DFT results

amorphous In-Ga-Zn oxide (In:Ga:Zn = 1:3:2), Ga atom (neighbours O at 1.82, 1.83, 1.87 and 1.88 Å; nearest metal Ga at 2.91 Å; 4.63 Å from the defect) at an O vacancy (charge +1; the missing O was bonded to 3 Ga; nearest metals Ga at 1.9 Å, Ga at 1.9 Å, Ga at 2.1 Å, Ga at 3.5 Å and Ga at 3.6 Å); LAK on r2SCAN geometries (remark: not checked against measurements; a learned potential made the glass; the isotropic part lacks core polarization; this form is never the stable one in HSE06); isotropic average Tr(A)/3 of the ⁶⁹Ga hyperfine tensor: 58.7 MHz; smallest-magnitude principal value of the ⁶⁹Ga hyperfine tensor: 56.6 MHz; ⁶⁹Ga HFC tensor principal value of intermediate magnitude: 56.7 MHz; principal ⁶⁹Ga HFCC (largest in magnitude): 62.7 MHz
reduced-density amorphous InGaZnO₄ (ρ = 5.24 g cm⁻³), Ga atom (neighbours O at 1.81, 1.82 and 1.85 Å; nearest metal Ga at 3.12 Å; 1.74 Å from the defect) with the most spin in its sphere at an O vacancy (charge +1; the missing O was bonded to 2 Ga and 2 Zn; nearest metals Ga at 1.7 Å, Ga at 1.9 Å, Zn at 2.5 Å, Zn at 3.3 Å and Zn at 3.7 Å); HSE06 on r2SCAN geometries (remark: not checked against measurements; a learned potential made the glass; this method's Ga and In couplings were 30 to 70% too small in two measured radicals; the isotropic part lacks core polarization; this form is never the stable one in HSE06); isotropic average Tr(A)/3 of the ⁶⁹Ga hyperfine tensor: 1016 MHz; smallest-magnitude principal value of the ⁶⁹Ga hyperfine tensor: 958 MHz; ⁶⁹Ga HFC tensor principal value of intermediate magnitude: 962 MHz; principal ⁶⁹Ga HFCC (largest in magnitude): 1128 MHz
amorphous Ga-Zn oxide (Ga:Zn = 5:1), Ga atom (neighbours O at 1.83, 1.86, 1.87, 1.94 and 2.13 Å; nearest metal Ga at 2.91 Å; 5.11 Å from the defect) at an O vacancy (charge +1; the missing O was bonded to 3 Ga; nearest metals Ga at 1.9 Å, Ga at 2.1 Å, Ga at 2.4 Å, Ga at 2.4 Å and Ga at 3.2 Å); HSE06 on r2SCAN geometries (remark: not checked against measurements; a learned potential made the glass; this method's Ga and In couplings were 30 to 70% too small in two measured radicals; the isotropic part lacks core polarization; this form is never the stable one in HSE06); isotropic average Tr(A)/3 of the ⁶⁹Ga hyperfine tensor: 29.9 MHz; smallest-magnitude principal value of the ⁶⁹Ga hyperfine tensor: 28.4 MHz; ⁶⁹Ga HFC tensor principal value of intermediate magnitude: 28.9 MHz; principal ⁶⁹Ga HFCC (largest in magnitude): 32.5 MHz
a-In–Ga–Zn–O with cation ratio In:Ga:Zn = 1:3:6, Ga atom (neighbours O at 1.85, 1.86 and 1.90 Å; nearest metal Zn at 3.08 Å; 2.06 Å from the defect) with the most spin in its sphere at an O vacancy (charge +1; the missing O was bonded to 1 In, 1 Ga and 1 Zn; nearest metals Ga at 2.1 Å, In at 2.1 Å, Zn at 2.5 Å, Zn at 3.2 Å and Ga at 3.4 Å); LAK on r2SCAN geometries (remark: not checked against measurements; a learned potential made the glass; the isotropic part lacks core polarization; this form is never the stable one in HSE06); isotropic average Tr(A)/3 of the ⁶⁹Ga hyperfine tensor: 2624 MHz; smallest-magnitude principal value of the ⁶⁹Ga hyperfine tensor: 2554 MHz; ⁶⁹Ga HFC tensor principal value of intermediate magnitude: 2555 MHz; principal ⁶⁹Ga HFCC (largest in magnitude): 2764 MHz